## monoclinic Pt4Ag [C2/m, No. 12]
r2SCAN meta-GGA results
length of lattice vector a: 9.364 angstrom
cell length b: 2.769 angstrom
lattice parameter c: 6.885 angstrom
crystal density: 18.85 g/cc
average distance from each atom to its closest neighbor: 2.765 angstrom
angle between the a and c axes of the conventional cell: 118.8 deg

## Mg2ZnN2 [I4/mmm], (110) surface, 13.3 Å film
rev-vdW-DF2 results
VBM depth below vacuum: 4.56 eV

## ilmenite-type magnesium metatitanate, point defect Ru_Ti, 1 out of 14
HSE06 hybrid DFT results
calculated E_gap (HOMO-LUMO): 2.163 eV
total magnetic moment per cell: 2 μB
largest single-site spin moment (m_max): 1.348 μB

## Ti2MoCo [P4/mmm], Mn substituting for Co, 1 in 8
r2SCAN meta-GGA results
electronic density of states near the Fermi level (within about 0.4 eV): 0.825 states/eV per atom
spin polarisation of the electronic states near the Fermi level: 3.72 %
total magnetic moment per cell: 4.438 μB
largest single-site spin moment (m_max): 3.364 μB

## ScSbSe2Te [Cm], sheet, 1 layer
mBEEF results
remark: doubtful
conduction band minimum below the vacuum level: 4.67 eV

## Ti8C2N3 [C2/m]
PET-OMAD-S (machine-learned potential) results
remark: without LO-TO splitting
highest phonon wavenumber at q = 0 (without LO–TO splitting): 689 cm⁻¹

## tetragonal Ag5ZnAs [P4/mmm, No. 123]
r2SCAN+SOC results
V/N: 18.2 A^3/atom

## tetragonal LaIr2SnSb(100) surface [P4/nmm, No. 129], slab thickness = 8.8 Å
rev-vdW-DF2 results
remark: doubtful: it includes the strain energy of another functional's geometry
surface energy per unit area: 1.02 J m⁻²

## tetragonal Zr2CrZn [P4/mmm, No. 123]
DFT (PBEsol) results
min. optical phonon freq. at Γ (imag. as negative): 114.7 cm⁻¹

## tetragonal GeS2 (germanium(IV) sulfide) [I-42d, No. 122], point defect Fe_Ge, 1 out of 16
SevenNet-0 (machine-learned potential) results
substitution energy E_sub: 0.92 eV

## tetragonal Ba2Cd(110) surface [I4/mmm, No. 139], slab thickness = 8.9 Å
HSE06 hybrid DFT results
work function φ: 2.53 eV

## β-molybdenum digermanide, point defect Sb_Ge, 1 out of 18
DFT-LDA results
remark: doubtful: it includes the strain energy of another functional's geometry
substitution energy E_sub: 0.98 eV

## tetragonal MgLaY [I4mm, No. 107]
r2SCAN-L results
electronic density of states near the Fermi level (within about 0.4 eV): 1.271 states/eV per atom

## CdZn4SeTe4 [Imm2], (100) surface, 6.4 Å film
HSEsol results
calculated bandgap: 2.50 eV

## trigonal BaLaNi2As2(11-20) surface [P-3m1, No. 164], slab thickness = 8.2 Å
HSEsol results
electronic density of states near the Fermi level (within about 0.2 eV): 0.523 states/eV per atom

## monoclinic ordered In2SSe1.5Te0.5 [Pm, No. 6]
r2SCAN+D4 results
remark: doubtful: the gap is so narrow that the bands may be inverted
reciprocal of the direction-averaged inverse hole effective mass: 0.481 m_0

## GaAlSTe2 [Cc]
DFT (PBEsol) results
polycrystalline transverse sound velocity: 1.938 km/s
θD from elastic constants: 210.1 K

## monoclinic ordered Sr2Mg0.5Zn0.5Sb2 [Cm, No. 8]
DFT (PBEsol) results
reciprocal of the direction-averaged inverse hole effective mass: 0.286 m_0
Voigt–Reuss–Hill shear modulus: 19.80 GPa
modulus of elasticity (Hill average): 49.89 GPa
max. Γ phonon freq. (computed cell): 265.2 cm⁻¹
mixing energy relative to Sr2MgSb2 and Sr2ZnSb2 in the Cmc21 structure: 3.750 meV/atom
Poisson's ratio (Voigt–Reuss–Hill average): 0.260

## monoclinic Co2PdAu5Ni6 [C2, No. 5]
HSE06 hybrid DFT results
net spin moment: 0.71 Bohr magnetons per atom

## tetragonal TiPtNiZn [I-4m2, No. 119], point defect V_Zn[0], 32-atom host supercell, chemical potentials taken from the elemental phases
DFT (PBEsol) results
defect formation enthalpy ΔHf: 1.43 eV

## cubic CaRh3O4 [Pm-3n, No. 223], point defect Ca_Rh[0], 32-atom host supercell, chemical potentials taken from the elemental phases
DFT (PBEsol) results
defect formation enthalpy ΔHf: -2.82 eV

## monoclinic Pd6Au5Ag(001) surface [P2/m, No. 10], slab thickness = 13.7 Å
PET-MAD-S 1.6 (machine-learned potential) results
surface energy per unit area: 1.20 J m⁻²

## orthorhombic AuAl [Pnma, No. 62], point defect Zn_Al, doped with 25% zinc
r2SCAN meta-GGA results
length of lattice vector a: 6.114 angstrom
cell length b: 3.505 angstrom
lattice parameter c: 6.375 angstrom
avg. dopant–NN distance (8 neighbors): 2.723 angstrom
ΔV_atom/V_atom: -0.973 %

## hexagonal Zr6AlAs2(10-10) surface [P-62m, No. 189], slab thickness = 12.7 Å
HSE06 hybrid DFT results
work function φ: 3.31 eV